DFT results

otherwise hydrogen-saturated 2×1 silicon (001) surface, band of the Ge-Si stretch of SiH3 bonded to Ge (mixed with the motion of the slab's own bonds; one mode per cell) at the reacting site after the step SiH4(g) → SiH3* + H* (at the two atoms of one dimer (bare Si and bare Ge)), simulation cell of 2.4 nm² by r2SCAN+rVV10 (remark: the product may have lower forms) -> ν̃_harm 354 cm⁻¹, harmonic wavenumber with deuterium substituted for hydrogen 339 cm⁻¹